Calculated properties

Compound; Space group; Theory; Energy above hull [meV/atom]; Cohesive energy [eV/atom]; Density [g/cm³]; Formation energy with spin-orbit coupling [eV/atom]
TlH4Cl; #12; r2SCAN+rVV10; 59; 2.52; 4.07; -0.319